Simulation summary

one-shot HSE06 on r2SCAN+rVV10 orbitals and geometries predicts that a free-standing (001) slab of monoclinic (P21/c) ZrO2 with 3 cation layers (adsorbate-free) (remark: this method missed its lab check; it may have no barrier to the lower form; only metastable; the k-mesh can miss a band edge) has an ionisation energy (from the bulk band edge, face with the higher vacuum level) of 8.40 eV and an ionisation energy (from the bulk band edge, face with the lower vacuum level) of 8.18 eV.
r2SCAN+rVV10 predicts that a free-standing (-101) slab of monoclinic (P21/c) Hf0.5Zr0.5O2 with 8 cation layers (alternating Hf and Zr planes, +3% biaxial strain, clean surfaces) (remark: not checked against measurements; the k-mesh can miss a band edge) has an ionisation energy (mean of both faces) of 6.54 eV, an electron affinity (mean of both faces) of 2.01 eV and a theoretical band gap (counting any surface states) of 4.53 eV.
r2SCAN+rVV10 gives a free-standing (111) slab of nonpolar orthorhombic (Pbcn) HfO2 with 5 cation layers (1 adsorbed HF per face per 48 Å² surface unit cell, indices based on a 4.9 × 5.7 × 5.2 Å unit cell) (remark: not checked against measurements; sensitive to the arrangement of H; the k-mesh can miss a band edge) an ionisation energy (mean of both faces) of 7.63 eV, an electron affinity (mean of both faces) of 2.61 eV and a theoretical band gap (counting any surface states) of 5.02 eV.